With HSE, we obtain for a manganese atom occupying an antimony lattice site (Mn<sub>Sb</sub>) in Ba<sub>2</sub>MgSbO<sub>6</sub> (Fm-3m, No. 225) (1 of 4 replaced) a spin polarisation near the Fermi level of -92.97 %, a net spin moment of the cell of 2 μB and a largest spin moment on one atom of 2.777 μB. With HSE, we obtain for a gallium atom occupying a silicon lattice site (Ga<sub>Si</sub>) in TaMn<sub>2</sub>Si (Fm-3m, No. 225) (1 of 8 replaced) a spin polarisation near the Fermi level of -99.85 % and a net spin moment of the cell of 9 μB.